r2SCAN meta-GGA predicts that Ti3MoSi3Ge (Pm, #6) (-3% uniaxial strain parallel to [100]) has a unit cell dimension a of 4.327 angstrom, a b lattice parameter of 3.552 angstrom, a c of 7.570 angstrom, a calculated density of 5.659 g cm⁻³, an average nearest-neighbor distance ⟨dNN⟩ of 2.580 angstrom and a distance from germanium to the closest atom in its first coordination shell of 2.631 angstrom.
DFT (PBEsol) gives K2RbBiCl6 (Fm-3m, #225) (under an applied pressure of 1.5 GPa) a unit cell dimension a of 11.11 angstrom, a calculated density of 2.833 g cm⁻³, an average nearest-neighbor distance ⟨dNN⟩ of 2.929 angstrom, a distance from rubidium to the closest atom in its first coordination shell of 2.911 angstrom, a longest Rb bond length in the first coordination shell of 2.911 angstrom and a volume change of -7.026 %.
DFT (PBEsol) predicts that MnFeCo3Ni3 (P4mm, #99) has a unit cell dimension a of 3.483 angstrom, a c of 6.959 angstrom, a calculated density of 9.119 g cm⁻³, an average nearest-neighbor distance ⟨dNN⟩ of 2.446 angstrom, a distance from nickel to the closest atom in its first coordination shell of 2.451 angstrom and a longest Ni bond length in the first coordination shell of 2.484 angstrom.
PBE+U predicts that NaVSiO4 (Cmcm, #63) has a unit cell dimension a of 5.435 angstrom, a b lattice parameter of 8.558 angstrom and a c of 6.699 angstrom.
As measured, unstrained CO2 (solid, Pa-3) has a density of 1.565 g/cm³ (193 K). DFT (PBEsol) gives CO2 (C2, #5) ((001)-plane biaxial strain: -1.5%) a unit cell dimension a of 5.969 angstrom, a b lattice parameter of 9.842 angstrom, a c of 4.028 angstrom, a calculated density of 2.696 g cm⁻³, an average nearest-neighbor distance ⟨dNN⟩ of 1.383 angstrom and a distance from carbon to the closest atom in its first coordination shell of 1.370 angstrom.
r2SCAN meta-GGA gives HfZrN2 (Pmmn) a unit cell dimension a of 3.160 angstrom, a b lattice parameter of 5.449 angstrom, a c of 5.479 angstrom, a calculated density of 10.48 g cm⁻³, an average nearest-neighbor distance ⟨dNN⟩ of 2.261 angstrom and a distance from hafnium to the closest atom in its first coordination shell of 2.247 angstrom.
DFT-LDA gives ordered Ta0.5Nb0.5Ru3 (P4/mmm, #123) ((001)-plane biaxial strain: +1.6%) a unit cell dimension a of 3.883 angstrom, a c of 7.506 angstrom, a calculated density of 12.92 g cm⁻³, an average nearest-neighbor distance ⟨dNN⟩ of 2.700 angstrom, a distance from niobium to the closest atom in its first coordination shell of 2.700 angstrom and a longest Nb bond length in the first coordination shell of 2.746 angstrom.
DFT (PBE) predicts that InGa6Sb7 (R3m, #160) (+2% uniaxial strain parallel to [11-20]) has a unit cell dimension a of 4.444 angstrom, a c of 75.76 angstrom, a calculated density of 5.260 g cm⁻³, an average nearest-neighbor distance ⟨dNN⟩ of 2.703 angstrom, a distance from gallium to the closest atom in its first coordination shell of 2.689 angstrom and a longest Ga bond length in the first coordination shell of 2.728 angstrom.